DFT results

Formula	System	Method	Result
the gas-phase ligand exchange Co(tmeda)Cl2 + SiH3N(CH3)2 → Co(N(CH3)2)(tmeda)Cl + SiH3Cl	tmeda: tetramethylethylenediamine	ωB97X-D3(BJ)	reacting Co-Cl bond length in reactant 1 2.21 angstrom; Co–Cl Mayer bond order in the first reactant (reacting bond) 0.85; Hirshfeld partial charge on the Co atom of the first reactant 0.26 e; length of the reacting Si–N bond in the second reactant 1.72 angstrom; Si–N Mayer bond order in the second reactant (reacting bond) 1.11; Si Hirshfeld charge (reactant 2) 0.34 e
reactant adduct in the vapor-phase ligand-exchange step CoCl2 + Si2H6 → CoHCl + SiH3SiH2Cl	total spin 3/2	ωB97X-D3(BJ)	interatomic distance R(Co-Cl) for the bond cleaved during the reaction 2.18 angstrom; Mayer bond index of the Co-Cl bond that the reaction cleaves 0.89; interatomic distance R(Si-H) for the bond cleaved during the reaction 1.52 angstrom; Mayer bond index of the Si-H bond that the reaction cleaves 0.75; separation of the cobalt and hydrogen atoms between which the reaction forms a bond 1.93 angstrom; Co–H Mayer BO (bond made in the reaction) 0.21